Computed values

gas-phase reaction SnH2(NH3) → SnH2 + NH3; CCSD(T)//PBE0-D3(BJ) (remark: not checked against measurements); bond dissociation enthalpy at 298 K 78.5 kJ/mol
amorphous In-Zn oxide (In:Zn = 1:2), O atom (bonded to 1 In and 3 Zn; 2.93 Å from the defect) at interstitial H (charge -1; as a hydroxyl; nearest metals Zn at 2.4 Å, Zn at 2.5 Å, In at 2.6 Å, In at 2.6 Å and In at 2.8 Å); r2SCAN (remark: such values missed their lab check; a learned potential made the glass; it may ionize in a larger cell; metals trap two of the electrons, and in HSE06 such forms are almost never as stable as charge +1; includes a lasting rearrangement of the glass); ¹⁷O QCC (C_Q) 2.83 MHz; η (EFG) 0.55
atomic O on (CH3)3CN-precovered Mo(110) (2.9 (CH3)3CN/nm²), 1.75 nm² cell; rev-vdW-DF2 (remark: this method missed its lab check on clean surfaces); ΔEf [H2O(g)/H2(g) reference] -1.91 eV
the reaction cyclo[C(CC)CCHCHCH]* → CCHCHCHCCC* on Al/Co-terminated CoAl(110); harmonic transition-state theory on r2SCAN+rVV10//rev-vdW-DF2 (remark: the same calculation in rev-vdW-DF2 missed its lab check on barriers; the slab's lower magnetic state isn't used); log10(kf/s⁻¹) at 200 °C 4.2; log10(kf/s⁻¹) at 300 °C 5.9; log10(kf/s⁻¹) at 400 °C 7.0; log10 of the reverse rate coefficient in s⁻¹ at 300 °C 7.3
the gas-phase dissociation MoCpCl(CO)2⁻ → MoCpCl(CO)⁻ + CO; ωB97M-V//ωB97X-D3(BJ) (remark: not checked against measurements); energy of dissociation at 0 K 2.02 eV
interstitial Cd solute atom in hydrogen-containing amorphous silicon nitride (SiN:H, 20% H), charge 0, mean over cells' lowest sites; DD-PBE0 on r2SCAN geometries (remark: not checked against measurements; the glass is a bond-switching model; the glass settled further in some cells); solution energy relative to a free Cd atom 0.55 eV
an adlayer of cod on Rh(111), 1.01 nm² cell, cod: 1,5-cyclooctadiene; optB88-vdW//rev-vdW-DF2 (remark: not checked against measurements; a forced packing, past saturation); E_ads per adsorbate at 4.0 nm⁻² (average, negative = bound) -1.17 eV
CH3C(CH3)N/TiN(100) with mixed N/Ti termination; optB88-vdW//rev-vdW-DF2 (remark: the same calculation in rev-vdW-DF2 missed its lab check); formation energy E_f with respect to gaseous CH4, NH3 and H2 2.35 eV
amorphous TiO2 film surface with an areal OH density of 4.1/nm², reaction Ru(tmm)(CO)3 → Ru(tmm)(CO)2* + CO (Ru(tmm)(CO)3 = tricarbonyl(trimethylenemethane)ruthenium) at a full inhibitor layer of butanethiol (bound by BuSH + OH* → C4H9S* + H2O; 2.7 per nm²), less one molecule per cell,, 1.46 nm² cell; ωB97M-V//r2SCAN+rVV10 (remark: not checked against measurements; one patch of a glass that a learned potential made); reaction energy from the separated reactants to the adsorbed products 0.57 eV
shorted BaTiO3-based FeCAP (P4mm phase, (001) orientation) with V(001) electrodes, 17 cation planes thick, ending in TiO2, bcc V strained to fit the film, abrupt single-domain model, planes counted from the interface that the polarization points away from; r2SCAN+rVV10 (remark: not checked against measurements; the electrode is strained by up to 5.9%); average Bader charge of the cations in cation plane 7 2.29 e; average Bader charge of the cations in cation plane 8 1.56 e; average Bader charge of the cations in cation plane 9 2.29 e; average Bader charge of the cations in cation plane 10 1.56 e; average Bader charge of the cations in cation plane 11 2.29 e; average Bader charge of the cations in cation plane 12 1.56 e
dissociation of adsorbed SiI3N(CH3)2 into SiI2N(CH3)2* and I* on Si-terminated Mo3Si(110); harmonic transition-state theory on RPBE//rev-vdW-DF2 (remark: DFT didn't follow the whole path); 300 °C reverse rate constant per site at unit coverages, log10(k/s⁻¹) -4.4; log10 of the reactive sticking probability at 300 °C -10.1
HfO2(-111) (monoclinic, hydroxylated, 2.3 terminal OH nm⁻² + 2.3 bridging OH nm⁻²), Cl atom (bonded to Si, and to Hf of the surface) of intact adsorbed SiMe3Cl, coverage 0.76 per nm²; PBEsol ΔSCF on r2SCAN+rVV10 geometries (remark: not checked against measurements; at best metastable, as a reacted form is lower); Cl 2p3/2 core-level shift vs. Si-bonded Cl in gaseous Me3SiCl -0.12 eV
beta-Si3N4, C on the Si site paired with Ti on the Si site, charge -2, C1 symmetry, local vibrational mode: the highest of 2 found about its light atoms, mainly a stretch of N-C; r2SCAN (remark: the ground state's spin is unsure; the defect has a further local mode, which wasn't calculated; further local modes may be missing); harmonic vibrational wavenumber 1194 cm⁻¹; ω_harm (¹²C → ¹³C at the defect's C) 1182 cm⁻¹; harmonic vibrational frequency with one ¹⁴N atom 1.41 Å from the defect's C replaced by ¹⁵N 1170 cm⁻¹
clean Si(001)-2×1, reaction AsH3(g) → AsH2* + H* (dissociative adsorption; AsH2 goes to the Si atom and H to the Ge atom) at neighbouring atoms of two dimers in one row (bare Si and bare Ge), 2.36 nm² cell; RPBE//r2SCAN+rVV10 (remark: r2SCAN+rVV10 missed its lab check on barriers; a state with two lone dangling bonds may have a lower, spin-polarized form); activation barrier relative to the adsorbed state 0.42 eV; ΔETS with reactants at infinite separation as reference 0.04 eV; barrier for the reverse reaction 1.09 eV
wurtzite GaN alloyed with Lu at 16.7% of the cation sites, (0001) film at 0% biaxial strain, one quasi-random Ga40Lu8N48 cell; PBEsol (remark: not checked against measurements); electromechanical coupling coefficient k_t² 4.6 %
single copper solute atom on a substitutional site 1.5 Å below the (100) surface of tungsten; RPBE on rescaled rev-vdW-DF2 geometries (remark: the same calculation in rev-vdW-DF2 missed its lab check on pure metals); substitution energy of Cu for W relative to bulk Cu and bulk W 1.45 eV; segregation energy E_seg with respect to the same type of site at a depth of 4.6 Å (negative if this site is favoured) -0.18 eV
(0001)-oriented 4H-SiC in which every outermost silicon atom carries one hydrogen atom, etch step (*C)3SiH + Br(g) → (*C)3Si• + HBr(g) (Br• taking H), 0.98 nm² cell; r2SCAN+rVV10 (remark: not checked against measurements; on the hexagonally stacked one of this polytype's two terraces; without the halogen atom's spin-orbit coupling); adsorption energy E_ads before reaction (negative = exothermic) -0.58 eV; overall reaction energy (isolated reactants to isolated products) -0.07 eV
non-crystalline In–Ga–Zn oxide with [In]:[Ga]:[Zn] = 3:1:1, O atom (bonded to 3 In and 1 Zn; 3.38 Å from the defect) at an O vacancy (charge +2; the missing O was bonded to 2 In and 2 Zn; nearest metals In at 2.2 Å, In at 2.3 Å, Zn at 2.4 Å, Zn at 2.8 Å and Zn at 3.0 Å); r2SCAN (remark: not checked against measurements; a learned potential made the glass; without the cell's charged background, about 0.2 eV higher per unit of positive charge; with the core hole its sign may differ); O 1s binding energy shift in the initial-state approximation, relative to the O mean in the pristine film -0.17 eV; change in the atom's initial-state O 1s binding energy on introducing the defect 0.03 eV
α-cristobalite SiO2(101) with 4.9 Q3 silanols (single Si-OH) per nm², reaction O-H* + Hf(MeCp)2Me(OMe) → O-Hf(MeCp)2Me* + MeOH (first ligand exchange), 1.63 nm² cell; r2SCAN+rVV10; change in activation energy on including ZPE, with the adsorbed state as the initial state -0.08 eV; ZPE correction to the transition state energy, referenced to the separated reactants -0.07 eV; zero-point vibrational energy (ZPVE) correction to the adsorption energy of the reactant before it reacts 0.01 eV; zero-point correction to ΔE_rxn, from the separated reactants to the separated products -0.02 eV
amorphous In-Ga-Zn oxide (In:Ga:Zn = 1:2:1), O atom (bonded to 1 In and 3 Zn at 1.94 to 2.15 Å), defect-free, quenched sample 3; r2SCAN (remark: such values missed their lab check; a learned potential made the glass); ¹⁷O QCC (C_Q) -1.59 MHz; η (EFG) 0.45
an adatom of Cl on free-standing monolayer 1T-SnSe2; HSE06 (remark: such values missed their lab check); (1+/1-) transition level above the valence band 1.05 eV; (1+/1-) transition level below the conduction band 0.47 eV; position of the +1/-1 defect transition level relative to E_vac -5.53 eV
Σ67 [-111](972) STGB in fcc Cu; RPBE (remark: not checked against measurements); work of separation 2.00 J/m2
amorphous In-Ga-Zn oxide (In:Ga:Zn = 4:2:3), Ga atom (bonded to 4 O; 3.97 Å from the defect) at interstitial H (charge -1; as H on metal; nearest metals Zn at 1.8 Å, In at 1.9 Å, Zn at 3.0 Å, Zn at 3.1 Å and In at 3.2 Å); r2SCAN (remark: not checked against measurements; a learned potential made the glass; usually not the lowest form at this charge; without the cell's charged background, about 0.2 eV higher per unit of positive charge; with the core hole its sign may differ); Ga 1s binding energy shift in the initial-state approximation, relative to the Ga mean in the pristine film -0.25 eV; change in the atom's initial-state Ga 1s binding energy on introducing the defect 0.02 eV
As substituting for Si at the coincidence interface of tetragonal MoSi2(110) with Ti-terminated TiN(111), one solute atom per 0.71 nm², matched at 4:9 surface cells, rotated by 0.1°, TiN strained by 0.9% and 0.6%; r2SCAN (remark: this method missed its lab check; an idealized interface, with no sites tried inside the TiN; the conductor would break within itself first); ΔW_sep per solute atom (Rice-Wang), solute on the TiN fracture surface, negative for embrittlement -1.65 eV; change in interfacial work of separation ΔW_sep per area, solute on the TiN side after fracture -0.37 J/m2